Simulation summary

At the GGA-PBEsol level, NH4At (space group Imm2) ((001) plane strained biaxially by +2%) shows an average volume per atom of 17 Å3/atom. According to HSE, K2AgAuH6 (space group I4/mmm) has an average volume per atom of 15 Å3/atom. According to LDA (VWN), BaSn2S3 (barium tin sulfide) (space group I4/mmm) has a directional harmonic mean hole mass ⟨1/mh*⟩⁻¹ of 0.126 m₀. At the PET-MAD-S 1.6+D3(BJ) (machine-learned potential) level, Ga4B2N4AsP (space group Cm) shows a polycrystalline longitudinal elastic wave velocity vl of 7.694 km/s, a polycrystalline shear wave velocity of 4.508 km/s and an elastic Debye temperature θD of 655.6 K. According to r²SCAN, Tl4Hg2Cl3F (space group C222) (remark: doubtful: the cell and its end members may not have kept one structure) has a mixing energy relative to HgTl2F2 and HgTl2Cl2 in the I4/mmm structure of 28.14 meV/atom. According to MGGAC, Zn4Be2S2TeSe3 (space group C2) has a calculated min. direct gap of 2.893 eV. According to DFT-LDA, ZnSiN2 (space group R-3m) (+0.5% uniaxial strain along [11-20]) has an average volume per atom of 8 Å3/atom. According to WC, Pd3PtAg2S6 (space group P-3m1) (at 16 GPa) has a lowest zone-center optical phonon frequency (negative if imaginary) of 89.22 cm^-1.